Task: estimate the PBE+U result for monoclinic Na2Cr9O19 [C2/m, no. 12].
Answer: magnetization M 0.6 μB per atom

Q: What does DFT (PBEsol) give for rhombohedral Na3SbS3 [R3c, no. 161] (4 GPa)?
A: The harmonic mean of the directional hole effective masses is 0.653 m_0.

Task: estimate the MACE-MPA-0 (machine-learned potential) result for L12 YAl3 [Pm-3m, no. 221].
Answer: V/N 19 Å³ per atom

Task: estimate the DFT (PBEsol) result for tetragonal MnFe6Pt2Pd [P4mm, no. 99] (-0.5% uniaxial deformation along [001]).
Answer: magnetization M 1.7 μB per atom

Task: estimate the PBE+U result for rhombohedral Cs4CaNi3F12 [R-3m, no. 166].
Answer: a-axis lattice constant 6.304 Å and unit cell dimension c 30.46 Å

Task: estimate the DFT (PBE) result for Al4P3As [Amm2] (+2% biaxial strain in the (001) plane, other dimensions held).
Answer: lowest zone-centre optic mode frequency (negative when imaginary) 92.42 cm⁻¹, direction-averaged optical dielectric constant 8.599 and long-wavelength index of refraction (isotropic average) 2.932

Q: What does DFT (PBE) give for Cu6GaSn [Pmm2] (-0.8% biaxial strain in the (001) plane) (remark: doubtful: the k-mesh, or the interpolation on it, may be too coarse)?
A: The density of electronic states g(E) within roughly 0.2 eV on either side of the Fermi level is 0.274 states/eV per atom.

Task: estimate the r2SCAN meta-GGA result for orthorhombic SrCaNiF6 [Aea2, no. 41].
Answer: magnetization M 0.2 μB per atom

Q: What does PET-OMAD-S (machine-learned potential) give for tetragonal Ca2HgH6 [I4/mmm, no. 139]?
A: The V/N is 11 Å³ per atom.

Task: estimate the DFT (PBE) result for Al2PSb [R3m] (+1% biaxial strain in the (0001) plane, other dimensions held).
Answer: theoretical lowest direct bandgap 0.323 eV

Q: What does HSE06@PBE give for Lu2GaAlS5O [Cm]?
A: The theoretical lowest direct bandgap is 2.011 eV.

Q: What does DFT (PBE) give for Ge2SiN4 [R3m]?
A: The V/N is 10 Å³ per atom.

Q: What does PBE0 give for rhombohedral TlAlSSe [R3m, no. 160] (+2.25% isotropic strain within the (0001) plane) (remark: doubtful: the step to a band edge, which was taken from another method's bands, may not hold here)?
A: The theoretical band gap is 0.9 eV.

Q: What does HSE06 hybrid DFT give for Mg4CdTe5 [R3m]?
A: The theoretical band gap is 2.4 eV.

Task: estimate the CHGNet 0.3.0 (machine-learned potential) result for chalcopyrite CuGaS2 (+2.4% isotropic strain within the (100) plane).
Answer: E(ε) − E(0) 1.987 meV atom⁻¹ and half-trace of the in-plane stress tensor (compression negative) 0.686 GPa

Task: estimate the DFT (PBEsol) result for cubic perovskite PbSnO3 [Pm-3m] (+2% uniaxial strain along [001]).
Answer: theoretical density 9.081 g/cm^3, ⟨dNN⟩ 2.206 Å, distance from tin to the closest atom in its first coordination shell 2.028 Å, distance from tin to the furthest atom in its first coordination sphere 2.078 Å and average lateral strain -0.480 %
In experiments on unstrained PbSnO3 (phase not stated), the density is 8.1 g/cm³.